cubic Laves phase lanthanum dialuminide in Fd3̄m by r2SCANh => volume 22.4 Å³ per atom
hcp rhenium in P6₃/mmc by BEEF-vdW => elastic constant C33 661 GPa, elastic constant C44 153 GPa, elastic constant C66 173 GPa [experimental value: C33 = 717 GPa (hexagonal, single crystal, 293 K, ultrasonic), C44 = 161 GPa (hexagonal, single crystal, 298 K), C66 = 171.4 GPa (hexagonal, single crystal, 298 K)]
pyrite iron disulfide by B3LYP => static permittivity 9.9 [experimental value: static permittivity = 26.31 (infrared reflectivity oscillator fit)]
chalcopyrite zinc tin antimonide by PBEsol => volume 31.0 Å³ per atom